Simulation summary

With DFT-PBE, we obtain for Na4MgTe2Cl2 (space group I4/mmm) a unit cell dimension a of 5.891 Å, a c of 13.70 Å, a mass per unit volume of 3.091 g/cc, a ⟨dNN⟩ of 2.796 Å, a smallest first-neighbour distance of chlorine of 2.595 Å and a longest Cl–X distance (X = first-shell neighbor) of 2.988 Å.
With DFT-PBE, we obtain for NiCu (space group I41/amd) (+1.5% biaxial strain in the (001) plane) a density of states at the Fermi level of 1.066 states/eV per atom, a Fermi-surface average of vF of 1.912 10⁵ m/s and a strain energy per atom of 1.768 meV per atom.
With AM05, we obtain for Cd₂S₃Zn (space group I4̄m2) (-1.5% isotropic strain within the (001) plane) a volume of 23.1 A^3/atom.
With DFT-PBE, we obtain for BiLiPtRh (space group F4̄3m) (remark: doubtful: it includes the strain energy of another functional's geometry) an E_f of -0.18 eV per atom.
Calculations on AgPt₇ (space group Fm3̄m) with PET-OMat-S (machine-learned potential) yield a lowest optical-branch frequency at the BZ center (negative for an imaginary mode) of 80.13 1/cm.
Calculations on GaAlN2 (space group R-3m) (+2% biaxial strain in the (0001) plane) with revPBE+D3 yield a strain energy per atom of 13.71 meV per atom and a direction-averaged in-plane stress σip (positive for tension) of 11.53 GPa.
With LAK, we obtain for SbB5N6 (space group Cm) (on the lattice of AlB5N6) an orientationally averaged effective hole mass (harmonic average) of 0.759 m_0.
With DFT-PBEsol, we obtain for an atomically thin sheet of S₄Se₂Sn₃ (fixed W₃S₄Se₂ cell) a calculated bandgap energy of 0.00 eV.